Ga₄PBi₂Sb in P4̄2m, tetragonal by HSE06 → density of states within about 0.4 eV of the Fermi level 0.033 states/eV per atom
BaYCu₂Ge₂ in P3̄m1, trigonal, La_Ba defect, site fraction 1/4 by r2SCAN → density of states within about 0.4 eV of the Fermi level 0.457 states/eV per atom
CaYAgIn in F-43m, Pb substituting for In, 1 in 8 by r2SCAN+rVV10 → density of states within about 0.4 eV of the Fermi level 0.456 states/eV per atom
Sc₃CAs in Cmcm, orthorhombic, neutral Asᵢ defect, supercell of 30 atoms by r2SCAN+SOC → density of states within about 0.4 eV of the Fermi level 0.598 states/eV per atom